## N_O in amorphous In-Ga-Zn-O (In:Ga:Zn = 5:1:3), O site with d(O–Zn) = 1.99 Å and d(O–In) = 2.05, 2.09 Å in the defect-free cell
HISS results
remark: a learned potential made the glass; not checked against measurements, and a related check on crystals missed; a single hole may be bound too weakly; one site in one model
(+/0) charge transition level below the CBM: 1.83 eV
(0/-) charge transition level below the CBM: 0.07 eV
(+/0) charge transition level above the VBM: 1.21 eV
(0/-) charge transition level above the VBM: 2.98 eV

## 8-formula-unit anatase TiO2 cell containing 1 Be_Ti and 1 oxygen vacancy (V_O), energetically preferred among sampled configurations, mechanically free
HSE06 on r²SCAN+rVV10 geometries results
remark: the same calculation in r2SCAN+rVV10 missed its lab check; these methods wrongly put other TiO2 phases below rutile
energy relative to rutile: -51.2 meV per formula unit

## clean β-Si3N4(0001) surface, Hf atom (bonded to 4 N, and to 3 N of the surface) of intact adsorbed Hf(NMe2)4, adsorbed at an areal density of 0.67/nm²
r²SCAN on r²SCAN+rVV10 geometries results
remark: the surface is metastable, as it has a lower form; partly dissociated, with a bond stretched by over 18%; less sure, as electrons probably drifted into a level that the hole pulls down
Hf Bader charge (core-hole state, incl. hole charge): 2.40 e
increase in the adsorbate's Bader electron population with the core hole (an overestimate of the charge transfer): 0.50

## rock-salt magnesium oxide, cadmium-on-magnesium substitution (CdMg), 1 × 10²⁰ neutral defects per cubic centimeter
r²SCAN + T-matrix and Boltzmann transport results
remark: this method missed its lab check
avg. phonon-defect relaxation rate 1/τ_def (f = 2 THz): 1.7 ns⁻¹
avg. phonon-defect relaxation rate 1/τ_def (f = 3 THz): 17 ns⁻¹
avg. phonon-defect relaxation rate 1/τ_def (f = 4 THz): 240 ns⁻¹
avg. phonon-defect relaxation rate 1/τ_def (f = 6 THz): 83 ns⁻¹
avg. phonon-defect relaxation rate 1/τ_def (f = 8 THz): 47 ns⁻¹
avg. phonon-defect relaxation rate 1/τ_def (f = 12 THz): 130 ns⁻¹

## a-Al2O3 with an OH site density of 7.2 sites/nm², reaction Ru(tmm)(CO)3 → Ru(tmm)(CO)2* + CO (Ru(tmm)(CO)3 = tricarbonyl(trimethylenemethane)ruthenium), surface cell area 1.11 nm²
HSE06-D3(BJ)//r²SCAN+rVV10 results
remark: r2SCAN+rVV10 missed its lab check on barriers; a lower path may exist; one patch of a glass that a learned potential made; the slab has a lower form
Ea from the adsorbed state: 1.59 eV
apparent activation energy relative to the separated reactants: 0.75 eV

## RhAl in Pm-3m, interstitial N, another low site, N next to 2 Al and 4 Rh, 1.49 Å from the nearest ideal Al site
r²SCAN+rVV10 on rescaled r²SCAN geometries results
remark: not checked against measurements
ZPE-uncorrected site energy measured from the r2SCAN-preferred nitrogen site (coordination of 2 Rh and 4 Al): 0.04 eV

## Ag in place of one Si atom 4.4 Å below the Co/Si-terminated CoSi(100) surface
r²SCAN+rVV10 on rescaled rev-vdW-DF2 geometries results
remark: the same calculation in rev-vdW-DF2 missed its lab check on pure metals; the slab may have a lower magnetic state; the clean slab may be magnetic
formation energy of substitutional Ag on the Si site (referenced to the elemental solids): 3.43 eV

## CuAu-ordered AlGaAs2 in P-4m2, platinum-on-aluminum substitution (PtAl), ordered alloy
r²SCAN results
r_min(Pt–As), charge state q = +2: 2.42 Å
off-centre displacement of the Pt atom at charge +2: 0.01 Å
r_min(Pt–As), charge state q = -2: 2.43 Å
off-centre displacement of the Pt atom at charge -2: 0.07 Å